amorphous InGaZnO4 of low density (5.24 g/cm³), O atom (of those within 4 Å) whose 1s level changes most at an O vacancy (charge +2) | r²SCAN with a full core hole (remark: such values missed their lab check; a learned potential made the glass; some sites aren't minima in HSE06; most sites include a lasting rearrangement of the glass) | normalized first moment of the O K-edge XAS over 528–548 eV (1 eV broadening, energy axis aligned to the experimental ZnO peak, highest of 35 sites) 539.06 eV | dispersion (1 s.d.) of oxygen K-edge X-ray absorption centroids across 35 sites 0.28 eV | centre of gravity of the oxygen K-edge absorption spectrum in the range 528–548 eV (broadened by 1 eV, calibrated to the experimental ZnO peak), mean for the 3 sites with 1 Ga and 2 Zn nearest neighbours 538.64 eV | centre of gravity of the oxygen K-edge absorption spectrum in the range 528–548 eV (broadened by 1 eV, calibrated to the experimental ZnO peak), mean for the 3 sites with 2 In and 1 Ga nearest neighbours 538.31 eV | O K-edge XAS centroid (528–548 eV, 1 eV broadening, calibrated to the measured ZnO peak, averaged over the 3 O sites bonded to 2 In, 1 Ga and 1 Zn) 538.37 eV | centre of gravity of the oxygen K-edge absorption spectrum in the range 528–548 eV (broadened by 1 eV, calibrated to the experimental ZnO peak), mean for the 4 sites with 2 In and 1 Zn nearest neighbours 538.29 eV
uncoated rutile-phase TiO2(110), ordered monolayer of the carboxylic acid C7H6O2 (R-COOH → RCOO* + H*, R = phenyl, H* on a surface anion), packing density 2.61 molecules/nm², 1 per supercell | optB88-vdW on rev-vdW-DF2 geometries (remark: this kind of calculation missed its lab check; sensitive to the slab's thickness; such changes were mostly too negative) | coating-induced work function change Δφ from the vacuum level shift under flat-band conditions -1.83 eV
(2×1)-reconstructed Si(100) surface with one Si–OH and one Si–H per dimer, all Si–OH on the same side of the row, C atom (in C12H31MoN4; bonded to N and 3 C; one of 2 alike) of reacted Mo(NtBu)2(NMe2)2 (turned into C12H31MoN4 (with H from the slab, on O)), 0.42 nm⁻² coverage | HSE06 ΔSCF on r²SCAN+rVV10 geometries (remark: not checked against measurements; the surface is metastable, as it has a lower form; other products may be lower) | core-level C 1s binding-energy shift (relative to C bonded to N and 3 C in gaseous Mo(NtBu)2(NMe2)2) -0.22 eV
the aqueous cleavage of the Si-Si bond of Si(SiH3)(OH)2-SiH3 (a cluster model of silicon) by HF2⁻, 6 further explicit waters, etchant at 1 mol/L, associative path | r²SCAN-D4/SMD//B3LYP-D4 (remark: this method missed its lab check) | activation free energy at 25 °C (largest rise from the reactants or any earlier minimum) 53.3 kJ mol⁻¹ | log10 of the Eyring rate constant per bond (s⁻¹) at 25 °C and 1 M etchant 3.5
ligand dissociation step Ni(cyclo[CCHCHCHCH])(CH2CHCH2)(ad) → cyclo[CCHCHCHCH](ad) + Ni(CH2CHCH2)(ad) on the Al-terminated (100) facet of NiAl | harmonic transition-state theory on RPBE//rev-vdW-DF2 (remark: an adsorbate's ring lies on the surface, and has nearly left its metal; the saddle has no imaginary mode on a rigid slab; close to its periodic image, so may depend on the cell's size) | log10 of the forward rate coefficient in s⁻¹ at 200 °C 7.8 | log10 of the forward rate coefficient in s⁻¹ at 300 °C 8.8 | log10 of the forward rate coefficient in s⁻¹ at 400 °C 9.5
β-ZrF4 (100) surface, reaction Zr(acnac)3* + F* → Zr vacancy + ZrF(acnac)3(g) (acnac = 4-iminopent-2-en-2-olate) at a top Zr atom (originally bonded to 6 F), simulation cell with a 1.54 nm² cross-section parallel to the surface | RPBE//r²SCAN+rVV10 (remark: not checked against measurements; a state may be metastable; crowded by its periodic images) | energy to desorb the etch product -1.72 eV
a free-standing (-111) film of 6 cation layers cut from monoclinic (P21/c) ZrO2, with 2 H2O taken up on each face, doped with 1 Ge for Zr per 44 Å² cell, dopants in the second cation layer | r²SCAN+rVV10 (remark: not checked against measurements) | mean doping-induced bond-vector change in cation layer 1 from the dopant-side face 0.13 Å | mean doping-induced bond-vector change in cation layer 2 from the dopant-side face 0.24 Å | mean doping-induced bond-vector change in cation layer 3 from the dopant-side face 0.10 Å | mean doping-induced bond-vector change in cation layer 4 from the dopant-side face 0.03 Å | mean doping-induced bond-vector change in cation layer 5 from the dopant-side face 0.02 Å | mean doping-induced bond-vector change in cation layer 6 from the dopant-side face 0.01 Å
single Sr atom on suspended single-layer 1T-HfSe2 with one V_Se in the top face, where the adatom comes to rest from above, 2D periodic sheet model with 47 atoms | r²SCAN+rVV10 (remark: the spin state depends on the k-mesh) | HOMO energy referenced to vacuum at the atom-bearing face -4.12 eV | LUMO level, with the atom-side vacuum level as zero -4.03 eV
gas-phase dissociation Pt(NH2)(acac)⁻ → Pt(NH2) + acac⁻, acac: acetylacetonato | ωB97M-V//ωB97X-D3(BJ) (remark: not checked against measurements) | ΔE of dissociation at 0 K 1.90 eV
Al3Hf [I4/mmm, tetragonal], unsupported (112) film with a thickness of 3.05 nm, made, D0₂₂ structure, 13 atomic layers | r2SCAN meta-GGA (remark: not checked against measurements) | energy per atom relative to the bulk crystal at 0 K 0.114 eV/atom | excess energy per unit nominal surface area at 0 K 1.64 J/m^2
superlattice of alternating (001) layers of anatase TiO2 and GeO2, 2/1 cation-layer stacking, stress-free | DFT (PBEsol) (remark: not checked against measurements) | energy relative to 0.667 anatase TiO2 + 0.333 rutile GeO2 106.0 meV per formula unit
Mo_Al substitutional defect in the Σ11(113)[1-10] STGB of AuCu3-type Al3Sc, A = 1.11 nm² per solute | DFT (PBEsol) (remark: not checked against measurements) | free-surface minus interface segregation energy per solute atom (Rice-Wang, negative = embrittling), with the most stable site on either fracture surface 0.24 eV
baddeleyite-type hafnium(IV) oxide, Y–Lu complex (Y_Hf–Lu_Hf), charge -1, spin 1/2, about C1 symmetry, nucleus: O with 2 Hf at 2.00 to 2.09 Å and 1 Lu at 2.16 Å, 2.78 Å from the atom with the most spin | DD-PBE0 on HSE06 geometries (remark: this charge is never the stable one) | ¹⁷O Fermi contact term -7.38 MHz | electron–nuclear dipolar coupling constant T for ¹⁷O (A∥ = A_iso + 2T) -6.57 MHz | C_Q(¹⁷O) 1.15 MHz | local spin population from Voronoi analysis 0.037 electrons
reaction Ti(CH3)2Cp2* + H* → Ti(CH3)Cp2* + CH4* on Si/Ti-terminated Ti5Si3(0001) | optB88-vdW//rev-vdW-DF2 (remark: the same calculation in rev-vdW-DF2 missed its lab check; the program warned about an electronic state) | ΔE‡ from the separately adsorbed reactants 2.29 eV
bilayer of PtSSe (S-Pt-Se from the bottom) on PtSSe (Se-Pt-S from the bottom) in AcB CbA stacking, stacking sequence read from the bottom up, capital letters denote anions | r²SCAN+rVV10 (remark: not checked against measurements) | vertical separation between the closest atomic planes of neighboring layers 3.010 Å | rigid-layer shear mode frequency 13.3 cm-1 | layer-breathing phonon frequency with the layers treated as rigid 28.7 cm-1
gaseous Co(CO)2(NO), name: dicarbonyl(nitrosyl)cobalt | G0W0@ωB97X-D3(BJ)//ωB97X-D3(BJ) (remark: not checked against measurements; spin-contaminated) | E_B of occupied level 7 (numbered from the HOMO, degenerate levels grouped) 9.6 eV | E_B of occupied level 8 (numbered from the HOMO, degenerate levels grouped) 9.9 eV | E_B of occupied level 9 (numbered from the HOMO, degenerate levels grouped) 10.4 eV | E_B of occupied level 10 (numbered from the HOMO, degenerate levels grouped) 14.7 eV | E_B of occupied level 11 (numbered from the HOMO, degenerate levels grouped) 14.8 eV | E_B of occupied level 12 (numbered from the HOMO, degenerate levels grouped) 15.3 eV
second intermediate in the aqueous cleavage of the Ge-O bond of Ge(GeH3)(OH)2-OGeH3 (a cluster model of germanium's native oxide) by H2O2 (keeping its O-O bond), 3 further explicit waters, etchant at 1 mol/L, associative path; at this point: adduct | ωB97M-V/SMD//B3LYP-D4 | WBI of the Ge–O bond to the leaving group 0.32 | q_IAO(central Ge) 1.32 e | leaving-oxygen IAO charge -0.80 e
B-for-Si substitution at the commensurate tetragonal MoSi2(110)/β-Si3N4(0001) interface, one impurity atom per 0.53 nm², near-coincidence match of 3:1 surface cells, in-plane rotation 29.9°, misfit accommodated by straining Si3N4 3.1% and 2.8% | r2SCAN meta-GGA (remark: not checked against measurements; an idealized interface, with no sites tried inside the Si3N4; the fracture surfaces are metastable) | fracture-surface segregation energy of a substitutional solute relative to bulk MoSi2, solute on the MoSi2 side (negative if bound) -0.50 eV
Ta2N (tantalum heminitride) [P-3m1, trigonal], unsupported (01-11) film with a thickness of 1.87 nm, made, 24 atomic layers thick, Ta surface and N subsurface layers on each side, 0.18 Å apart before relaxation | r2SCAN meta-GGA (remark: this method missed its lab check on elements' work functions) | work function 3.77 eV
InP(110) (bare), band of the antisymmetric N-C stretch of CH3 bonded to N (one mode per cell) at the reacting site after the step SiMe3(NMe2) → SiMe3* + NMe2*, cell covering 1.5 square nanometres | DFT (PBEsol) (remark: the product may have lower forms) | average interatomic distance in the bonds that stretch 1.440 Å
Rh(111)/wz-Zn0.67Mg0.33O(0001)/Rh(111) heterostructure under short-circuit conditions, 8-cation-plane film with zigzag chains of the minority cation, fcc Rh strained to the film lattice, abrupt single-domain model, at the interface P points to | r²SCAN+rVV10 (remark: not checked against measurements) | distance along the interface normal from the film's last cations to the 1st electrode layer 2.43 Å | Δz_buckling (first electrode layer) 0.10 Å | net Bader charge on the half of the electrode adjacent to the interface -2.43 e/nm² | average Bader charge of the film's outermost O atoms -1.39 e | height of the film's outermost O atom relative to its last cation plane -0.66 Å
initially bare TiN(100), after 5.6 exchanges per nm² of N for O, one impact of a neutral 25 eV Ar atom, incident along the normal, aimed at a point 0.1 Å from the highest Ti atom, on a line that passes 0.10 Å from Ti 0.2 Å below the top and 1.94 Å from N at the top, slab at 0 K, at the moment of the greatest force on the projectile | r2SCAN meta-GGA (remark: not checked against measurements; one trajectory, not a mean) | potential energy relative to the slab at rest and the projectile at infinity 15.47 eV
Fe(CO)4⁻ formation through loss of neutral PF3 in DEA to gaseous Fe(CO)4(PF3) | r²SCAN-D4//ωB97X-D3(BJ) (remark: not checked against measurements; the double hybrid and the other functionals disagree) | thermodynamic energy threshold E_thr at 0 K -0.81 eV
O-vacancy defect in a-In-Ga-Mg-O of metal composition In:Ga:Mg = 1:1:1 (atomic) | HSE06 (relaxed in HSE06) (remark: a learned potential made the glass; not checked against measurements) | standard deviation over sites of the lowest single-hop vacancy migration barrier, charge +2 0.32 eV